## tetragonal Nb-Al compound NbAl3 (space group I4/mmm), Sc-for-Nb substitution (Sc_{Nb})
r2SCAN meta-GGA results
remark: not checked against measurements
solution energy (against bulk Sc and bulk Nb): 0.73 eV

## amorphous SiO2 with a surface OH concentration of 4.1 per nm², reaction O-H* + O-VCl3* → (O)2VCl2* + HCl (later ligand exchange; following O-H* + VCl4 → O-VCl3* + HCl; the grafted V is bonded to one O and one OH of the surface), slab model with a 1.45 nm² lateral cell
rev-vdW-DF2//r2SCAN+rVV10 results
remark: not checked against measurements; one patch of a glass that a learned potential made
reaction energy (to the separated products): 0.62 eV
reaction energy (to the adsorbed products, before desorption): 0.32 eV
desorption energy of the gaseous product: 0.30 eV

## cubic NiSi2 (nickel silicide) (space group Fm-3m), Ni vacancy (v_{Ni}) diffusion, matrix self-diffusion
r2SCAN meta-GGA results
remark: not checked against measurements; activation energies built on it missed their lab check
migration barrier (in all three dimensions): 3.46 eV

## gaseous Co(CO)2(NO)(PMe3), name: dicarbonyl(nitrosyl)(trimethylphosphine)cobalt
ωB97M-V//ωB97X-D3(BJ) results
remark: spin-contaminated
Co 3d share of the orbital emptied by vertical ionization: 33 %
O 2p share of the orbital emptied by vertical ionization: 27 %
N 2p share of the orbital emptied by vertical ionization: 26 %
C 2p share of the orbital emptied by vertical ionization: 8 %
share of the orbital emptied by vertical ionization that lies outside the free atoms' occupied shells: 4 %
root-mean-square radius of the orbital emptied by vertical ionization: 1.8 Å

## the reaction Al(CH3CH(CH2)CH3)2* + CuI* → Al(CH3CH(CH2)CH3)2I* + Cu* on Al/Cu-terminated η2-CuAl(001) (axes b < c < a)
harmonic transition-state theory on RPBE//rev-vdW-DF2 results
log10 of the forward rate constant in s⁻¹ (200 °C, per site at unit coverages): 5.7
log10 of the forward rate constant in s⁻¹ (300 °C, per site at unit coverages): 7.0
log10 of the forward rate constant in s⁻¹ (400 °C, per site at unit coverages): 7.8
log10 of the backward rate constant in s⁻¹ (300 °C, per site at unit coverages): 10.2

## product-side complex on the gas-phase ligand-exchange pathway from RuO(CH3)2F2 + Al(CH3)3 to RuO(CH3)3F + Al(CH3)2F, calculated as a singlet
PW6B95-D3(BJ)//ωB97X-D3(BJ) results
remark: not checked against measurements
enthalpy at 298 K relative to the separated reactants: -280.7 kJ/mol

## the aqueous cleavage of the Si-O bond of Si(OSiH3)(OH)2-OH (a cluster model of SiO2) by HF with HCl, 3 further explicit waters, etchant at 1 mol/L, its parts already together, associative path
ωB97M-V/SMD//B3LYP-D4 results
remark: this method missed its lab check
Gibbs energy of the reactant complex relative to the separated reactants (25 °C): 14.6 kJ/mol
Gibbs energy of the first transition state relative to the separated reactants (Si-F forms and 3 H transfers, 25 °C): 56.1 kJ/mol
Gibbs energy of the first intermediate relative to the separated reactants (adduct, 25 °C): 16.8 kJ/mol
Gibbs energy of the second intermediate relative to the separated reactants (adduct, 25 °C): 15.1 kJ/mol
Gibbs energy of the second transition state relative to the separated reactants (Si-O breaks, 25 °C): 18.8 kJ/mol
Gibbs energy of the product complex relative to the separated reactants (25 °C): -11.9 kJ/mol

## H_fcc/Ru(0001) at θ_H = 1, N atom (in C8H22N2Si; bonded to H, C and Si) of reacted SiH2(NHtBu)2 (turned into C8H23N2Si (with H from the slab, on Ru)), adsorbed at a surface density of 0.63 × 10¹⁴ per cm²
r2SCAN ΔSCF on r2SCAN+rVV10 geometries results
remark: not checked against measurements; other products may be lower
core-level N 1s binding-energy shift (relative to N bonded to H, C and Si in gaseous SiH2(NHtBu)2, after adding the adsorbate-free surface's work function): -0.05 eV
initial-state part of the N 1s shift (relative to N bonded to H, C and Si in gaseous SiH2(NHtBu)2, after adding the adsorbate-free surface's work function): 1.85 eV
final-state (screening) part of the N 1s shift (relative to N bonded to H, C and Si in gaseous SiH2(NHtBu)2, after adding the adsorbate-free surface's work function): -1.90 eV

## the aqueous cleavage of the Si-Ge bond of Si(OH)2F-GeH3 (a cluster model of SiGe) by F⁻, 3 further explicit waters, etchant at 1 mol/L, associative path
ωB97M-V/C-PCM//B3LYP-D4 results
remark: this method missed its lab check
Gibbs energy of the product complex relative to the separated reactants (25 °C): -100.3 kJ/mol

## gaseous ethylene glycol, C atom (bonded to 2 H, O and C; one of 2 alike), free molecule
all-electron r2SCAN ΔSCF on r2SCAN+rVV10 geometries results
core-level C 1s binding-energy shift (relative to C bonded to 4 H in gaseous CH4): 1.43 eV

## Zn2SnO4 (P4122) with W at 6.25% of the Sn positions and a dopant density of 7.7×10^20 cm^-3, periodic neutral impurities, r2SCAN lattice of the undoped host, spin-orbit coupling neglected
r2SCAN meta-GGA results
remark: not checked against measurements; dopant states pin the Fermi level, so the carrier count is an estimate
shift of the valence band edge on doping (aligned at the host's cores): -0.034 eV
spectral weight kept by the valence band edge: 96 %
share of the valence band edge on W: 0.0 %
spin splitting of the valence band edge (minority minus majority): 0.003 eV
shift of the conduction band edge on doping (aligned at the host's cores): 0.022 eV
spectral weight kept by the conduction band edge: 77 %

## Si–Si oxidation by HO2⁻(aq) in silicon modeled as the Si(SiH3)F2-SiH3 cluster, extra explicit H2O: 2, etchant: 1 mol/L, reaction type: multistep oxidation
ωB97M-V/C-PCM//B3LYP-D4 results
remark: this method missed its lab check; in ωB97M-V/SMD it lies below a neighboring minimum, so is no barrier from that side
Gibbs energy of the first transition state relative to the separated reactants (Si-O forms, 25 °C): 16.5 kJ/mol